Simulation summary

At the rVV10 level, a neutral S monovacancy (site 5 of 5) in W3TaS5Se3 (#8) (24-atom supercell, referenced to the pure elements) shows a defect formation energy of 3.4 eV.
At the HSE06 hybrid DFT level, a neutral Ga monovacancy in Ga2Ta4N (#55) (28-atom supercell, referenced to the pure elements) (remark: doubtful: it includes the strain energy of another functional's geometry) shows a defect formation energy of 3.4 eV.